Calculated properties

According to transition-state theory on ωB97M-V//r2SCAN+rVV10, the reaction O-H* + SiMe2(nBu)(NMe2) → O-SiMe2(nBu)* + HNMe2 (SiMe2(nBu)(NMe2) = butyl(dimethylamino)dimethylsilane) on a-HfO2 with an OH site density of 6.7 sites/nm² (1.19 nm² surface unit cell, gas-phase pressure of 10 Pa) (remark: r2SCAN+rVV10 missed its lab check on sticking probabilities; one patch of a glass that a learned potential made) has a log10 of the back-reaction rate constant in s⁻¹ at 250 °C of -6.3 and a log10 of the reaction probability at 250 °C of -6.7.

According to r²SCAN, a Cd_Si center in β-N4Si3 (net spin moment: 1 μB for charge +1, 2 μB for charge 0) (remark: the spin is unsure; a lower electronic state was found; one vibration describes it poorly; the carrier changes its orbital on the way; one charge would lose its carrier to a band; from an extrapolated curve; such barriers missed their lab check, and real ones can be far lower) has an electron capture barrier from Marcus theory (initial charge state +1) of 0.05 eV, a height of the crossing point above the initial-state minimum in the configuration coordinate diagram, hole capture at q = 0 of 1.32 eV and a hole capture barrier from Marcus theory (initial charge state 0) of 1.53 eV.

According to PBEsol, a supported Ir_4 cluster on bare TiC(100) (most stable cluster geometry obtained, surface reaction not included) (remark: the same calculation in r2SCAN+rVV10 missed its lab check) has a −E_form per atom of the adsorbed cluster, relative to isolated adatoms (positive = stable) of 0.94 eV, a dissociation energy for loss of one atom as an isolated adatom of 1.24 eV, an energy per metal atom referenced to the bulk phase of the metal of 1.49 eV, an average binding energy per atom of the supported cluster, free-atom reference (positive = bound) of 6.88 eV and a binding energy relative to separate adsorbed clusters of 2 and 2 atoms (positive if bound) of 1.65 eV.

At the transition-state theory on rev-vdW-DF2//r2SCAN+rVV10 level, GeH4 adsorbed on clean silicon (100) surface with p(2×2) ordering of buckled dimers (surface cell area 1.18 nm²) (remark: this method missed its lab check on desorption) shows an Arrhenius activation energy Ea,des for desorption of the intact molecule, T = 250 °C of 0.34 eV, a lg(k_des/s⁻¹), molecular desorption, T = 150 °C of 10.8, a lg(k_des/s⁻¹), molecular desorption, T = 250 °C of 11.6, a lg(k_des/s⁻¹), molecular desorption, T = 350 °C of 12.1 and a lg(k_des/s⁻¹), molecular desorption, T = 450 °C of 12.4.

According to ωB97M-V//ωB97X-D3(BJ), the TaF3⁻ + H dissociation channel of isolated TaHF3⁻ (remark: not checked against measurements) has a reaction energy for dissociation at 0 K of 3.11 eV.

At the r2SCAN-D4//PBE0-D3(BJ) level, the gas-phase reaction cyclo[C(CH3)CH2CH2CH2CH] → cyclo[C(CH3)CHCH2CHCH] + H2 (remark: the same calculation in ωB97M-V missed its lab check on main-group barriers) shows a ΔH‡_298 (single step) of 220.2 kJ mol⁻¹.

At the B2GP-PLYP-D3(BJ)//ωB97X-D3(BJ) level, the gas-phase dissociative ionization e⁻ + TiCp(OH) → TiCp⁺ + OH + 2 e⁻ (remark: not checked against measurements) shows a thermodynamic energy threshold E_thr at 0 K of 11.05 eV.

According to PBEsol, tetragonal (P42/nmc) Hf0.5Zr0.5O2:Fe with Fe at a cation-site fraction of 6.25% and compensating V_O at an O-site fraction of 1.56% (zero pressure, one Hf15Zr15Fe2O63 SQS) (remark: not checked against measurements) has a calculated electronic band gap (counting any defect levels) of 1.2 eV.

According to HSE06 on r2SCAN geometries, an O atom (of a hydroxyl; neighbours Ga at 1.88 Å (which has 4 O), In at 2.17 Å (5 O); H at 0.977 Å; 0.98 Å from the defect) at interstitial H (charge +1; as a hydroxyl; nearest metals Ga at 2.3 Å, Zn at 2.5 Å, In at 2.6 Å, Ga at 2.8 Å and Zn at 3.4 Å) in low-density amorphous structure of InGaZnO4 at 5.24 grams per cubic centimetre (remark: such values missed their lab check; a learned potential made the glass; includes a lasting rearrangement of the glass) has a ¹⁷O quadrupole coupling constant (C_Q) of 6.91 MHz and an EFG asymmetry parameter η of 0.71.

At the ωB97M-V//ωB97X-D3(BJ) level, gaseous IF7 (name: iodine heptafluoride) shows a F 2p contribution to the hole orbital after ionisation without geometry relaxation of 100 % and an RMS radius of the orbital vacated by vertical ionization of 2.0 Å.

At the PBEsol ΔSCF on r2SCAN+rVV10 geometries level, a surface Si atom (bonded to 3 O, and to Si of the adsorbate; 1.5 Å below the adsorbate-free surface's top heavy atom) beside reacted SiF2 (inserted into a surface Si-O bond) on SiO2 (amorphous, 4.1 surface OH per nm²) (surface coverage 0.69 nm⁻²) (remark: its lab check passed, but had no case like this; one small patch, and a learned potential made the glass; the surface is metastable, as it has a lower form; other products may be lower) shows an EB(Si 2p3/2) (adsorbate-free surface E_vac = 0, calibrated to one experimental line) of 107.82 eV and a binding energy offset of the silicon 2p3/2 photoemission peak from the substrate's own peak of -0.77 eV.

According to HSE06 on r2SCAN+rVV10 geometries, a vacuum-separated Hf0.5Zr0.5O2 (100) slab containing 2 cation planes and constructed from the nonpolar orthorhombic structure (space group Pbcn) (indices based on a 4.9 × 5.7 × 5.2 Å unit cell, layered Hf/Zr ordering, bare surfaces) (remark: not checked against measurements) has a bulk energy of the parent phase with respect to monoclinic P21/c bulk of 84.1 meV per cation.

According to harmonic transition-state theory on RPBE//rev-vdW-DF2, CHCHC(O)CHCHC* + O* -> CCHCHC(O)CHC* + OH* on Mo (110) has a log10 of the forward rate constant in site⁻¹ s⁻¹ at 200 °C and unit coverages of -3.6, a log10 of the forward rate constant in site⁻¹ s⁻¹ at 300 °C and unit coverages of -0.7, a log10 of the forward rate constant in site⁻¹ s⁻¹ at 400 °C and unit coverages of 1.3 and a log₁₀(k_−1/s⁻¹), reverse step, per site with θ = 1 for each reacting adsorbate, T = 300 °C of 7.3.

According to scalar-relativistic LDA, the isolated neutral Hf–Au diatomic system (lowest electronic state found, unrestricted calculation) (remark: unlike r2SCAN's) has a difference between the numbers of majority- and minority-spin electrons at 0.8 Å of 1, a difference between the numbers of majority- and minority-spin electrons at 1.4 Å of 1 and a difference between the numbers of majority- and minority-spin electrons at 1.5 Å of 1.

At the rev-vdW-DF2 level, the reaction Ti(N(CH3)2)4* → Ti(N(CH3)2)3* + N(CH3)2* on Si-terminated C54-TiSi2(111) precovered with 17.6 Ti per nm² (1.82 nm² cell) (remark: this method missed its lab check on clean surfaces' barriers; the barrier may be too high, as the path starts above the reactants' lowest state; the program warned about an electronic state; the clean surface was searched harder than the layer; it binds differently on the clean surface) shows a transition-state destabilisation relative to the clean surface, both energies referenced to the gas (positive = less stable) of -1.43 eV.

At the harmonic transition-state theory on rev-vdW-DF2 level, decomposition of adsorbed Co(CH2CCH2)(CO)3 to adsorbed Co(CH2CCH2)(CO)2 and adsorbed CO on the Co(0001) surface (remark: this method missed its lab check on barriers) shows a log₁₀ of the forward rate constant kf (s⁻¹) at 200 °C of 11.8, a log₁₀ of the forward rate constant kf (s⁻¹) at 300 °C of 12.1, a log₁₀ of the forward rate constant kf (s⁻¹) at 400 °C of 12.3 and a log₁₀(k_−1/s⁻¹), reverse step, per site with θ = 1 for each reacting adsorbate, T = 300 °C of 9.1.